First-principles data

* strontium gallium tantalate (I4/m): r2SCAN high-frequency dielectric constant ε∞ (r2SCAN) 4.17
* titanium nitride, (1 0 0) surface: the study of adsorption in HSE06+D4 (starting from r2SCAN's structures) H* adsorption energy ΔE_ads (hybrid DFT, HSE06+D4) 0.09 eV
* Ba3HgIn (Cmcm): r2SCAN+rVV10 elongation of the equilibrium crystal habit 1.01, ECS flatness 1.7, dominant facet family's share of the equilibrium crystal shape (ECS) area 38 %, weighted surface energy of the Wulff shape 0.45 J m⁻², energy of formation for a particle 5 nanometres in size -0.327 eV/atom, sphericity of the equilibrium crystal shape 0.87
* CaGeN2 (R-3m): r2SCAN modulus of rigidity 92 GPa, modulus of elasticity 235 GPa
* Cu2GeTe3 (Imm2): r2SCAN mass per unit volume 6.02 g/cm3, signed distance to the hull of all other phases (positive above) 12 meV atom⁻¹, cohesive energy Ec 3.20 eV/atom, DOS at the Fermi level 0.16 per eV per atom; vs expt.: Cu2GeTe3 (phase not stated): density = 5.92 g/cm³
* Zn2GeSe4 (I-42m): r2SCAN+rVV10 mass per unit volume 5.13 g/cm3, signed distance to the hull of all other phases (positive above) 2 meV atom⁻¹, cohesive energy Ec 3.19 eV/atom
* τ-boride Ni21B6Sb2: r2SCAN modulus of rigidity 80 GPa, modulus of elasticity 214 GPa
* Li4Pr3Ge4 (Immm), (0 1 0) surface: r2SCAN vacuum work function 3.02 eV
* Ca3(BO3)P (P6_3/mmc): r2SCAN volume 16.4 Å^3/atom
* Hf2MnIr (Fm-3m): PBEsol modulus of rigidity 94 GPa, modulus of elasticity 245 GPa
* Tl2GeS3 (P-1): DD-r2SCANH with spin-orbit coupling DD-r2SCANH minimum direct gap minus fundamental gap 0.21 eV
* MgZnGe (P4/nmm): r2SCAN magnetic moment 0.00 μB per atom